HISS run on monoclinic HfO2 in P21/c, Ca on Hf's site next to interstitial H, net spin 1 μB at charge 0 and 0 μB at charge -1 (remark: one charge is never the lowest (negative U); the host also self-traps holes; such values missed their lab check) finished: E_abs for hole photoemission to the valence band from q = 0 (vertical) = 2.78 eV